Computed values

| Crystal | System | Functional | Remark | Result |
|---|---|---|---|---|
| gas-phase silyl group transfer between Zn(C2H5)2 and Si2H6 producing Zn(C2H5)(SiH3) and SiH3CH2CH3 | - | CCSD(T)//ωB97X-D3(BJ) | not checked against measurements | enthalpy change of the reaction at 298 K -35.2 kJ/mol |
| gas-phase reaction Ba(NMe2)2 → BaH(NMe2) + MeN=CH2 | - | CCSD(T)//PBE0-D3(BJ) | not checked against measurements | reaction enthalpy ΔH_r at T = 298 K 167.1 kJ/mol |
| homogeneous gas reaction in which Ti(CH3)Cl3 and BH3 swap ligands to yield TiHCl3 and BH2CH3 | - | PBE0-D3(BJ)//ωB97X-D3(BJ) | not checked against measurements | enthalpy change of the reaction at 298 K 3.7 kJ/mol |
| the gas-phase reaction Si(CH3)3(N(CH3)2) + Si(O)(OSiH3)3 → Si(CH2)(CH3)2(N(CH3)2) + Si(OH)(OSiH3)3 | second reactant: a molecular model of a non-bridging oxygen, which is an Si-O radical; surface modeled: silica | CCSD(T)//ωB97X-D3(BJ) | not checked against measurements | enthalpy change of the reaction at 298 K -94.4 kJ/mol |
| gas-phase reaction ZrBr4 + H2S → ZrBr3(SH) + HBr | - | ωB97M-V//PBE0-D3(BJ) | not checked against measurements | reaction enthalpy ΔH_r at T = 298 K 64.7 kJ/mol; reaction free energy at 298 K and 1 bar 58 kJ/mol; reaction free energy at 500 K and 1 bar 53 kJ/mol; reaction free energy at 700 K and 1 bar 47 kJ/mol |
| the gas-phase ligand exchange Nb(CH3O)5 + Al(CH3)3 → Nb(CH3O)4(CH3) + Al(CH3O)(CH3)2 | - | r2SCAN-D4//ωB97X-D3(BJ) | not checked against measurements | enthalpy change of the reaction at 298 K -3.0 kJ/mol |
| the gas-phase reaction cyclo[CH(SiCl3)CHCHCHCH] → Cp + SiCl3 | - | r2SCAN+rVV10//PBE0-D3(BJ) | not checked against measurements | reaction enthalpy Δ_rH at T = 298 K 286.9 kJ/mol |
| gas-phase reaction Si(CH3)2(N(CH3)2)2 + SiH3NHSiH3 → Si(CH3)2(N(CH3)2)(N(SiH3)2) + HN(CH3)2 | second reactant: a molecular model of an imide bridge; surface modeled: silicon nitride | PBE0-D3(BJ)//ωB97X-D3(BJ) | not checked against measurements | enthalpy change of the reaction at 298 K -22.8 kJ/mol |
| the gas-phase reaction CH3CH(CH3)NC(CH3)NC(CH3)CH3 → CH3CHNC(CH3)NC(CH3)CH3 + CH3 | - | PBE0-D3(BJ) | not checked against measurements | reaction enthalpy Δ_rH at T = 298 K 292.3 kJ/mol; ΔS_rxn (298 K, 1 bar) 173 J/(mol K) |
| gas-phase silyl group transfer between Al(C2H5)3 and SiH4 producing Al(C2H5)2(SiH3) and C2H6 | - | r2SCAN-D4//ωB97X-D3(BJ) | not checked against measurements | enthalpy change of the reaction at 298 K -17.0 kJ/mol |
| gas-phase reaction Zn(vinyl)Cl → ZnHCl + C2H2 | - | PBE0-D3(BJ) | not checked against measurements | reaction enthalpy ΔH_r at T = 298 K 180.0 kJ/mol; ΔS_rxn at 298 K and 1 bar 125 J/(mol K) |
| homogeneous gas reaction in which SiH2I2 and AlH3 swap ligands to yield SiH3I and AlH2I | - | ωB97M-V//ωB97X-D3(BJ) | not checked against measurements | enthalpy change of the reaction at 298 K -74.5 kJ/mol; ΔG_r at 1 bar and 100 °C -78.9 kJ/mol; ΔG_r at 1 bar and 200 °C -80.2 kJ/mol; ΔG_r at 1 bar and 300 °C -81.6 kJ/mol; ΔG_r at 1 bar and 400 °C -83.0 kJ/mol |
| gas-phase reaction of RhCl(CO) with CH3CH2I giving the oxidative-addition product Rh(C2H5)ClI(CO) | - | CCSD(T)//ωB97X-D3(BJ) | the same calculation in ωB97M-V missed its lab check on transition metals' reaction enthalpies | enthalpy change of the reaction at 298 K -185.4 kJ/mol |
| gas-phase reaction Hf(nPr)(OMe)3 → HfH(OMe)3 + propene | - | ωB97M(2)//PBE0-D3(BJ) | not checked against measurements | reaction enthalpy ΔH_r at T = 298 K 108.4 kJ/mol |
| reaction of SiHCl3 with (CH3)2NNH2 to form SiCl3NHN(CH3)2 and H2 in the gas phase | - | PW6B95-D3(BJ)//ωB97X-D3(BJ) | - | enthalpy change of the reaction at 298 K -67.0 kJ/mol |
| gas-phase reaction NbCl5 + HF → NbFCl4 + HCl | - | PBE0-D3(BJ) | not checked against measurements | reaction enthalpy ΔH_r at T = 298 K -19.2 kJ/mol; ΔS_rxn at 298 K and 1 bar 10 J/(mol K) |
| homogeneous gas reaction in which MoOCl4 and Al(C2H5)3 swap ligands to yield MoO(C2H5)Cl3 and Al(C2H5)2Cl | - | PW6B95-D3(BJ)//ωB97X-D3(BJ) | not checked against measurements | enthalpy change of the reaction at 298 K -105.0 kJ/mol |
| gas-phase reaction HN(CH3)2 + cyclo[OSiH2OSiH2OSiH2] → CH3N(CH3)SiH2OSiH2OSiH2OH | second reactant: a molecular model of a siloxane ring of three Si; surface modeled: silica | PBE0-D3(BJ)//ωB97X-D3(BJ) | not checked against measurements | enthalpy change of the reaction at 298 K 6.4 kJ/mol |
| gas-phase reaction Co(tmeda)Cl2 → CoCl2 + tmeda | tmeda: tetramethylethylenediamine | r2SCAN+rVV10//PBE0-D3(BJ) | not checked against measurements | reaction enthalpy Δ_rH at T = 298 K 214.7 kJ/mol |
| homogeneous gas reaction in which SiF4 and AlH3 swap ligands to yield SiHF3 and AlH2F | - | r2SCAN-D4//ωB97X-D3(BJ) | not checked against measurements | enthalpy change of the reaction at 298 K -43.0 kJ/mol |
| gas-phase reaction Mo(NEtMe)6 + H2O → Mo(NEtMe)5(OH) + HNEtMe | - | PBE0-D3(BJ) | not checked against measurements | reaction enthalpy ΔH_r at T = 298 K -37.9 kJ/mol; ΔS_rxn at 298 K and 1 bar 63 J/(mol K) |
| gas-phase abstraction reaction of NiCl2 with CH3 to give NiCl and CH3Cl | - | ωB97M-V//ωB97X-D3(BJ) | this method missed its lab check on transition metals' reaction enthalpies | enthalpy change of the reaction at 298 K -8.0 kJ/mol; ΔG_r at 1 bar and 100 °C -7.1 kJ/mol; ΔG_r at 1 bar and 200 °C -6.9 kJ/mol; ΔG_r at 1 bar and 300 °C -6.5 kJ/mol; ΔG_r at 1 bar and 400 °C -6.0 kJ/mol |
| gas-phase reaction BMe2(OEt) → BMe2(OH) + C2H4 | - | ωB97M-V//PBE0-D3(BJ) | not checked against measurements | reaction enthalpy ΔH_r at T = 298 K 58.6 kJ/mol; reaction free energy at 298 K and 1 bar 12 kJ/mol; reaction free energy at 500 K and 1 bar -20 kJ/mol; reaction free energy at 700 K and 1 bar -52 kJ/mol |
| the gas-phase reaction MoH6 + NH3 → MoH5(NH2) + H2 | - | ωB97M(2)//PBE0-D3(BJ) | not checked against measurements | reaction enthalpy ΔH_r at T = 298 K -95.4 kJ/mol |
| homogeneous gas reaction in which SiH2Cl2 and SiH3N(CH3)2 swap ligands to yield SiHCl2N(CH3)2 and SiH4 | - | PW6B95-D3(BJ)//ωB97X-D3(BJ) | not checked against measurements | enthalpy change of the reaction at 298 K -32.9 kJ/mol |
| gas-phase reaction Al(N(CH3)2)(CH3)2 → Al(CH3) + N(CH3)3 | - | ωB97M(2)//PBE0-D3(BJ) | not checked against measurements | reaction enthalpy Δ_rH at T = 298 K 252.9 kJ/mol |
| gas-phase reaction La(OiPr)3 → LaH(OiPr)2 + Me2CO | - | r2SCAN-D4//PBE0-D3(BJ) | not checked against measurements | reaction enthalpy ΔH_r at T = 298 K 232.1 kJ/mol |
| gas-phase abstraction Ru(CH2CHCHCH2)(PhEt) + Cl → Ru(cyclo[C(CH2CH2)CHCHCHCHCH])(CH2CHCHCH2) + HCl | PhEt: ethylbenzene | PW6B95-D3(BJ)//ωB97X-D3(BJ) | the same calculation in ωB97M-V missed its lab check on transition metals' reaction enthalpies | enthalpy change of the reaction at 298 K -10.3 kJ/mol |
| gas-phase reaction AlBrCl2 → AlCl2 + Br | - | r2SCAN+rVV10//PBE0-D3(BJ) | not checked against measurements | reaction enthalpy Δ_rH at T = 298 K 406.7 kJ/mol |
| gas-phase reaction Sn(NiPr2)4 → Sn(NHiPr)(NiPr2)3 + propene | - | ωB97M(2)//PBE0-D3(BJ) | not checked against measurements | reaction enthalpy ΔH_r at T = 298 K 27.7 kJ/mol |
| gas-phase reaction Hf(N(CH3)2)3Cp + cyclo[NHSiH2NHSiH2] → Hf(cyclo[NSiH2NHSiH2])(N(CH3)2)3 + CpH | second reactant: a molecular model of a silazane ring of two Si; surface modeled: silicon nitride | PBE0-D3(BJ)//ωB97X-D3(BJ) | not checked against measurements; a structure keeps a stray imaginary mode | enthalpy change of the reaction at 298 K 44.7 kJ/mol |
| gas-phase reaction W(O)HBr3 → WOBr2 + HBr | - | CCSD(T)//PBE0-D3(BJ) | not checked against measurements; a ground state's spin is unsure | reaction enthalpy ΔH_r at T = 298 K 155.0 kJ/mol |